Cl8ScTa in No. 3 (+2% biaxial strain in the (001) plane) was studied in PET-OMat-S+D3(BJ) (machine-learned potential), where its total energy per atom referenced to zero strain equals 2.193 meV per atom and its mean in-plane stress σ_∥ (positive = tensile) equals 0.631 GPa.